ZB InP, Cr on the In site (Cr(In)), net magnetization 2 μB (q = +1), 3 μB (q = 0) by HSE06 (remark: may be a broken-symmetry spin state; such values missed their lab check) → full width at half maximum of the emission band at 0 K for electron capture at charge +1 0.15 eV
HfZrO4 (space group Pc), Sb on the Hf site (Sb(Hf)), net spin moment: 1 μB for charge -2, 0 μB for charge -3, metastable defect configuration for charge -3 by HISS (remark: one charge is never the lowest (negative U); the same atoms are lower as another defect; the host also self-traps holes; such values missed their lab check) → luminescence band width at 0 K for capture of a hole by the defect with charge -3 0.44 eV
monoclinic HfO2 (space group P2_1/c), interstitial H neighboring W on the Hf site (H(i)–W(Hf)), net spin moment: 1 μB for charge +2, 2 μB for charge +1, metastable defect configuration for charge +1 by HISS (remark: the pair isn't bound at some charges; the host also self-traps holes; such values missed their lab check) → luminescence band width at 0 K for capture of a hole by the defect with charge +1 0.57 eV
monoclinic ZrO2, Pd on the Zr site (Pd(Zr)), net spin moment: 1 μB for charge -1, 0 μB for charge -2, metastable defect configuration for charge -1 by HISS (remark: such values missed their lab check) → full width at half maximum of the emission band at 0 K for electron capture at charge -1 0.55 eV
wurtzite AlN, Pd on the Al site (Pd(Al)), net magnetization 2 μB (q = -1), 1 μB (q = -2) by HSE06 (remark: such values missed their lab check) → full width at half maximum of the emission band at 0 K for electron capture at charge -1 0.47 eV, luminescence band width at 0 K for capture of a hole by the defect with charge -2 0.48 eV
h-BN, C on the B site (C(B)), net magnetization 1 μB (q = 0), 0 μB (q = -1) by DD-r2SCAN (remark: such values missed their lab check) → luminescence band width at 0 K for capture of a hole by the defect with charge -1 0.70 eV
4H-SiC (space group P63mc), Sc on Si's site next to interstitial C, on the quasi-cubic site of Si, net spin 0 μB at charge -1 and 1 μB at charge -2 by r2SCAN (remark: such values missed their lab check) → luminescence band width at 0 K for capture of a hole by the defect with charge -2 0.39 eV
alpha-Al2O3, interstitial Fe (Fe(i)), net spin moment: 2 μB for charge +2, 3 μB for charge +1, metastable defect configuration for charge +2 by r2SCAN (remark: a lower electronic state was found; such values missed their lab check) → full width at half maximum of the emission band at 0 K for electron capture at charge +2 0.82 eV, luminescence band width at 0 K for capture of a hole by the defect with charge +1 0.78 eV
monoclinic Ga2O3, P on the O site (P(O)), at the O site with 4 Ga neighbors (average distance 2.01 Å), spin moment 0 μB in the +5 charge state and 1 μB in the +4 charge state by DD-r2SCAN (remark: it has rearranged away from the named sites; the same atoms are lower as another defect; one charge is never the lowest (negative U); an unsure charge correction; the host also self-traps holes; such values missed their lab check) → luminescence band width at 0 K for capture of a hole by the defect with charge +4 0.55 eV
diamond cubic Si, Pt substitutional neighboring an Al substitutional (Pt(Si)–Al(Si)), net magnetization 0 μB (q = +1), 1 μB (q = 0) by HSE06 (remark: such values missed their lab check) → full width at half maximum of the emission band at 0 K for electron capture at charge +1 0.10 eV, luminescence band width at 0 K for capture of a hole by the defect with charge 0 0.09 eV
cubic Sc2O3 (space group Ia-3), Sc vacancy (V(Sc)), at the Sc site with 6 O neighbors (average distance 2.12 Å), spin moment 1 μB in the 0 charge state and 0 μB in the -1 charge state by HSE06 (remark: one charge is never the lowest (negative U); such values missed their lab check) → full width at half maximum of the emission band at 0 K for electron capture at charge 0 0.69 eV
2H-WS2, Ti on the W site (Ti(W)), net magnetization 0 μB (q = 0), 1 μB (q = -1) by r2SCAN (remark: such values missed their lab check) → full width at half maximum of the emission band at 0 K for electron capture at charge 0 0.03 eV, luminescence band width at 0 K for capture of a hole by the defect with charge -1 0.03 eV
zinc-blende ZnSe (space group F-43m), As on Se's site, net spin 1 μB at charge 0 and 0 μB at charge -1 by DD-r2SCAN (remark: such values missed their lab check) → full width at half maximum of the emission band at 0 K for electron capture at charge 0 0.25 eV
zincblende SiGe, interstitial H neighboring C on the Si site (H(i)–C(Si)), ordered alloy, total magnetic moment 1 μB for q = 0 and 0 μB for q = -1, metastable configuration for q = -1 by HISS (remark: the same atoms are lower as another defect; such values missed their lab check) → luminescence band width at 0 K for capture of a hole by the defect with charge -1 0.16 eV
beta-Si3N4 (space group P6_3/m), Si antisite on the N site neighboring B on the Si site (Si(N)–B(Si)), 3-fold Si-coordinated N site, mean distance 1.73 Å, total magnetic moment 1 μB for q = -1 and 0 μB for q = -2, metastable configuration for q = -2 by HSE06 (remark: one charge is never the lowest (negative U); the same atoms are lower as another defect; such values missed their lab check) → luminescence band width at 0 K for capture of a hole by the defect with charge -2 0.57 eV
low quartz (SiO2), interstitial Na neighboring Ge on the Si site (Na(i)–Ge(Si)), net spin moment: 1 μB for charge 0, 0 μB for charge -1, metastable defect configuration for charge 0 by HISS (remark: it has rearranged away from the named sites; one charge is never the lowest (negative U); such values missed their lab check) → full width at half maximum of the emission band at 0 K for electron capture at charge 0 0.67 eV, luminescence band width at 0 K for capture of a hole by the defect with charge -1 0.63 eV
HfSiO4 (space group I41/amd), Sn on Hf's site, net spin 1 μB at charge -1 and 0 μB at charge -2 by r2SCAN (remark: one charge is never the lowest (negative U); such values missed their lab check) → luminescence band width at 0 K for capture of a hole by the defect with charge -2 0.60 eV
zincblende ZnS (space group F-43m), Cu on the Zn site (Cu(Zn)), net magnetization 1 μB (q = 0), 0 μB (q = -1) by HISS (remark: such values missed their lab check) → full width at half maximum of the emission band at 0 K for electron capture at charge 0 0.22 eV, luminescence band width at 0 K for capture of a hole by the defect with charge -1 0.21 eV
cubic Y2O3 (space group Ia-3), vacancy of Y, on the Y site with 6 O neighbours at a mean 2.28 Å, net spin 0 μB at charge -1 and 1 μB at charge -2, in a metastable form at charge -1 by HISS (remark: one charge is never the lowest (negative U); a lower electronic state was found; one charge would lose its carrier to a band; such values missed their lab check) → full width at half maximum of the emission band at 0 K for electron capture at charge -1 0.64 eV
rutile TiO2, Os on the Ti site (Os(Ti)), net magnetization 2 μB (q = 0), 1 μB (q = -1) by HSE06 (remark: depends on the cell's size; the host also self-traps holes; such values missed their lab check) → luminescence band width at 0 K for capture of a hole by the defect with charge -1 0.44 eV
hexagonal La2O3 (space group P-3m1), Bi on the La site (Bi(La)), net magnetization 1 μB (q = -1), 0 μB (q = -2) by DD-r2SCAN (remark: one charge is never the lowest (negative U); the same atoms are lower as another defect; the host also self-traps holes; such values missed their lab check) → luminescence band width at 0 K for capture of a hole by the defect with charge -2 0.44 eV
3C-GaP, Sn on the P site (Sn(P)), net magnetization 1 μB (q = 0), 0 μB (q = -1) by DD-r2SCAN (remark: such values missed their lab check) → full width at half maximum of the emission band at 0 K for electron capture at charge 0 0.20 eV, luminescence band width at 0 K for capture of a hole by the defect with charge -1 0.14 eV
zincblende GaAs (space group F-43m), As vacancy neighboring C on the As site (V(As)–C(As)), net spin moment: 0 μB for charge 0, 1 μB for charge -1, metastable defect configuration for charge 0 by DD-r2SCAN (remark: one charge is never the lowest (negative U); such values missed their lab check) → luminescence band width at 0 K for capture of a hole by the defect with charge -1 0.13 eV
wurtzite BeO (space group P63mc), vacancy of Be, net spin 2 μB at charge 0 and 1 μB at charge -1 by HSE06 (remark: such values missed their lab check) → full width at half maximum of the emission band at 0 K for electron capture at charge 0 0.65 eV